Calculated properties

β-Si$_3$N$_4$(0001) with OH and NH coverages of 6.0 and 6.0 nm⁻², etch step (*N)Si(OH)3 + H2O(g) → *NH + Si(OH)4(g) (H2O breaking the last Si-N back bond, with a neighbouring group of the surface as the proton's relay; once the site has reacted with 2 H2O), 1.50 nm² supercell by transition-state theory on RPBE//r2SCAN+rVV10 (remark: r2SCAN+rVV10 missed its lab check on barriers; the reference surface relaxed to a lower form; the surface is metastable, as it has a lower form) => log10 of the rate of crossing the barrier in s⁻¹ (from the gas at 1 Torr, per free site, 25 °C) -26.9, log10 of the rate of crossing the barrier in s⁻¹ (from the gas at 1 Torr, per free site, 250 °C) -15.2, log10 of the rate of crossing the barrier in s⁻¹ (from the gas at 1 Torr, per free site, 600 °C) -8.9
(000$\bar{1}$)-oriented 4H-SiC in which every outermost carbon atom carries one hydrogen atom, etch step (*Si)3CH + HCl(g) → (*Si)3CCl + H2(g) (HCl replacing H), 0.98 nm² supercell by transition-state theory on HSE06-D3(BJ)//r2SCAN+rVV10 (remark: r2SCAN+rVV10 missed its lab check on barriers; on the hexagonally stacked one of this polytype's two terraces) => log10 of the rate of crossing the barrier in s⁻¹ (from the gas at 1 Torr, per free site, 25 °C) -54.4, log10 of the rate of crossing the barrier in s⁻¹ (from the gas at 1 Torr, per free site, 250 °C) -29.2, log10 of the rate of crossing the barrier in s⁻¹ (from the gas at 1 Torr, per free site, 600 °C) -15.5, log10 of the rate constant of crossing the barrier in s⁻¹ (from the adsorbed state, 25 °C) -49.0, log10 of the rate constant of crossing the barrier in s⁻¹ (from the adsorbed state, 250 °C) -22.5
Ge(110) with a monolayer of H (one on each outermost Ge atom), etch step (*Ge)(*GeH)2Ge• + CH2F2(g) → (*Ge)(*GeH)2GeF + CH2F(g) (the dangling bond taking F from CH2F2), 1.36 nm² supercell by transition-state theory on r2SCAN+rVV10 (remark: this method missed its lab check on barriers; semilocal DFT tends to lower or remove radicals' barriers) => log10 of the rate of crossing the barrier in s⁻¹ (from the gas at 1 Torr, per free site, 25 °C) -13.7, log10 of the rate of crossing the barrier in s⁻¹ (from the gas at 1 Torr, per free site, 250 °C) -6.5, log10 of the rate of crossing the barrier in s⁻¹ (from the gas at 1 Torr, per free site, 600 °C) -2.4, log10 of the rate constant of crossing the barrier in s⁻¹ (from the adsorbed state, 25 °C) -6.2, log10 of the rate constant of crossing the barrier in s⁻¹ (from the adsorbed state, 250 °C) 1.9
adsorbate-free GaAs(110), reaction NH3(g) → NH2* + H* (dissociative adsorption; NH2 goes to the Ga atom and H to the As atom) at two bonded surface atoms (bare Ga and bare As), surface cell area 1.35 nm² by transition-state theory on rev-vdW-DF2//r2SCAN+rVV10 (remark: r2SCAN+rVV10 missed its lab check on barriers) => log10 of the rate of crossing the barrier in s⁻¹ (from the gas at 1 Torr, per free site, 400 °C) -4.1, log10 of the rate of crossing the barrier in s⁻¹ (from the gas at 1 Torr, per free site, 550 °C) -2.9, log10 of the rate of crossing the barrier in s⁻¹ (from the gas at 1 Torr, per free site, 700 °C) -2.0, log10 of the rate constant of crossing the barrier in s⁻¹ (from the adsorbed state, 400 °C) -1.2, log10 of the rate constant of crossing the barrier in s⁻¹ (from the adsorbed state, 550 °C) 1.4, log10 of the rate constant of crossing the barrier in s⁻¹ (from the adsorbed state, 700 °C) 3.2
α-cristobalite SiO$_2$(101) surface with 4.9 single silanol groups/nm², reaction O-Ge(OMe)3* + H2O → O-Ge(OH)(OMe)2* + MeOH (co-reactant's ligand exchange; following O-H* + Ge(OMe)4 → O-Ge(OMe)3* + MeOH; the grafted Ge is bonded to one O of the surface), 1.63 nm² surface cell by transition-state theory on r2SCAN+rVV10 (remark: this method missed its lab check on barriers; a higher saddle may lie on the way; the products lie above the transition state) => log10 of the rate of crossing the barrier in s⁻¹ (from the gas at 1 Torr, per free site, 100 °C) 1.3, log10 of the rate of crossing the barrier in s⁻¹ (from the gas at 1 Torr, per free site, 200 °C) 1.4, log10 of the rate of crossing the barrier in s⁻¹ (from the gas at 1 Torr, per free site, 300 °C) 1.5, log10 of the rate of crossing the barrier in s⁻¹ (from the gas at 1 Torr, per free site, 400 °C) 1.7, log10 of the rate constant of crossing the barrier in s⁻¹ (from the adsorbed state, 100 °C) 2.7, log10 of the rate constant of crossing the barrier in s⁻¹ (from the adsorbed state, 200 °C) 4.9
bare rutile TiO2(110), ligand transfer O* + COCl2 → O-COCl* + Cl*, which hands Cl to a top Ti atom (originally bonded to 5 O), 1.15 nm² cell by transition-state theory on HSE06-D3(BJ)//r2SCAN+rVV10 (remark: not checked against measurements; sensitive to the slab's thickness) => log10 of the rate of crossing the barrier in s⁻¹ (from the gas at 1 Torr, per free site, 150 °C) 2.6, log10 of the rate of crossing the barrier in s⁻¹ (from the gas at 1 Torr, per free site, 250 °C) 2.1, log10 of the rate of crossing the barrier in s⁻¹ (from the gas at 1 Torr, per free site, 350 °C) 1.8, log10 of the rate constant of crossing the barrier in s⁻¹ (from the adsorbed state, 150 °C) 4.4, log10 of the rate constant of crossing the barrier in s⁻¹ (from the adsorbed state, 250 °C) 5.8, log10 of the rate constant of crossing the barrier in s⁻¹ (from the adsorbed state, 350 °C) 6.8
β-ZrF4(100), ligand transfer F* + Ga(CH3)3 → CH3* + GaF(CH3)2, which hands CH3 to a top Zr atom (originally bonded to 6 F), 1.54 nm² cell by transition-state theory on RPBE//r2SCAN+rVV10 (remark: r2SCAN+rVV10 missed its lab check on barriers; a higher saddle may lie on the way; a lower path may exist; the products lie above the transition state) => log10 of the rate of crossing the barrier in s⁻¹ (from the gas at 1 Torr, per free site, 150 °C) -8.7, log10 of the rate of crossing the barrier in s⁻¹ (from the gas at 1 Torr, per free site, 250 °C) -7.3, log10 of the rate of crossing the barrier in s⁻¹ (from the gas at 1 Torr, per free site, 350 °C) -6.4
InAs (110) surface, otherwise clean, reaction AsH3(g) + CH3* → AsH2* + CH4(g) (exchange with a surface group; the molecule's H atom bonds to the surface group's C atom, and the rest of the molecule stays on the surface) at a surface In atom, adjacent As-H group, surface supercell of 1.57 nm² by transition-state theory on ωB97M-V//r2SCAN+rVV10 (remark: not checked against measurements) => log10 of the rate of crossing the barrier in s⁻¹ (from the gas at 1 Torr, per free site, 400 °C) -1.9, log10 of the rate of crossing the barrier in s⁻¹ (from the gas at 1 Torr, per free site, 550 °C) -1.2, log10 of the rate of crossing the barrier in s⁻¹ (from the gas at 1 Torr, per free site, 700 °C) -0.7, log10 of the rate constant of crossing the barrier in s⁻¹ (from the adsorbed state, 400 °C) 3.3, log10 of the rate constant of crossing the barrier in s⁻¹ (from the adsorbed state, 550 °C) 4.8, log10 of the rate constant of crossing the barrier in s⁻¹ (from the adsorbed state, 700 °C) 5.8